Computed values

Q: What does AM05 give for Fr2CaZnI6 (P-3m1)?
A: The mean electron effective mass is 0.49 electron masses.